Calculated properties

Mn3Fe2Ge3 in P63/mcm; vdW-DF-cx; average DOS within approximately ±0.4 eV of the Fermi level 0.785 states/eV per atom; spin polarization around the Fermi energy -47.74 %; largest local magnetic moment (spin contribution) 3.048 μB
Mg7AlPt4 in Imma, far pair; MS-PBEl; average DOS within approximately ±0.4 eV of the Fermi level 0.322 states/eV per atom
Zr3InB in Pm-3m, C substituting for B, 25% C; HISS; average DOS within approximately ±0.4 eV of the Fermi level 0.404 states/eV per atom
neptunium diantimonide in Cmce, (110) face, 4.3 Å film; PBEsol+SOC; average DOS within approximately ±0.4 eV of the Fermi level 1.916 states/eV per atom; largest local magnetic moment (spin contribution) 3.474 μB; maximum absolute m$_{orb}$ over all atomic sites 3.818 μB
Ca$_{2}$Pd$_{3}$Si in R-3m; r²SCAN; average DOS within approximately ±0.4 eV of the Fermi level 0.340 states/eV per atom
Zr$_{3}$Pd$_{2}$Zn in P4mm, neutral vacancy on the zinc sublattice, 24-atom cell; r2SCAN-L; average DOS within approximately ±0.4 eV of the Fermi level 0.852 states/eV per atom
YRhPt in Imma; AM05; average DOS within approximately ±0.4 eV of the Fermi level 0.762 states/eV per atom
Ta8Pt in Fmmm, Ti substituting for Ta (next to 8 Ta), 1 in 32; PBEsol; average DOS within approximately ±0.4 eV of the Fermi level 0.907 states/eV per atom
Mg$_{4}$La$_{2}$IrCu in Amm2; TM; average DOS within approximately ±0.4 eV of the Fermi level 0.603 states/eV per atom
MoW2O8 in Amm2, N substituting for O (site 2 of 6), 12.5% N; MGGAC; average DOS within approximately ±0.4 eV of the Fermi level 0.128 states/eV per atom
SrRh$_{2}$Ga$_{2}$ in Cmme, silicon dopant on a gallium site (4-fold site), 1 in 12; HSE06; average DOS within approximately ±0.4 eV of the Fermi level 0.325 states/eV per atom
W$_{2}$V$_{2}$S$_{7}$Se in P3m1, neutral vacancy on the vanadium sublattice (next to 6 S), 36-atom cell; PBEsol; average DOS within approximately ±0.4 eV of the Fermi level 0.263 states/eV per atom; largest local magnetic moment (spin contribution) 0.889 μB